Formula & Case & Method & Shortest O-Ru distance [Å] & Bader charge of the O solute [e] & Voronoi volume of the O solute [Å³] \\
\hline
O atom occupying a grain-boundary interstice in hcp Ru, asymmetric 70° boundary, (10 -6 -4 1)/(8 -6 -2 -9) & site no. 2 of 137 in order of increasing energy from a machine-learning potential, 0.99 solutes per nm² & r²SCAN & 1.97 & -0.98 & 11.6 \\